Computed values

Formula  System  Functional  Remark  Interlayer electron transfer (bottom to top) [×10¹² cm⁻²]
AbA–BcB stacking of bilayer WSSe with its S-W-Se sheets in S-to-S contact  4 GPa pressure applied perpendicular to the layers, first letter is the lowest site, anion sites in capitals  r²SCAN+rVV10  not checked against measurements  4.35